At the PET-OMAD-S (machine-learned potential) level, PbCdTe2 (R-3m) shows a lowest optical phonon at the zone centre (negative if imaginary) of 55.98 cm⁻¹.
At the GLLB-SC level, GeSi₂O₆ (C222, no. 21) (-1% uniaxial strain parallel to [001]) (remark: doubtful) shows a hole mass (harmonic mean over directions) of 3.271 m_e.
According to r2SCAN meta-GGA, Ti₃Lu₄O₁₂ (R-3, no. 148) (under 16 GPa) has a mean electron effective mass of 1.37 m_e.
At the PBE0@PBE level, Bi₃SbSeTe₅ (Pm, no. 6) (-2.4% uniaxial strain parallel to [100]) shows a calculated smallest direct gap of 1.024 eV.
At the LAK level, Ru2HgSi (P4/mmm) (-1.2% uniaxial strain along [110]) shows a density of states within about 0.2 eV of the Fermi level of 0.954 states/eV per atom and a mean Fermi velocity of 3.445 10⁵ m/s.
According to SevenNet-0 (machine-learned potential), AlScO₃ (R3c, no. 161) (+1.5% equibiaxial strain in (0001)) (remark: without LO-TO splitting) has a highest zone-center phonon frequency of 675 cm-1.
According to DFT-LDA, Li2PbIn (I4/mmm) has a density of states within about 0.4 eV of the Fermi level of 0.384 states/eV per atom.
According to SevenNet-0+D3(BJ) (machine-learned potential), ordered Sb₂Se₀.₅Te₂.₅ (P1, no. 1) (+0.5% equibiaxial strain in (010)) has a volume of 30.6 Å³/atom.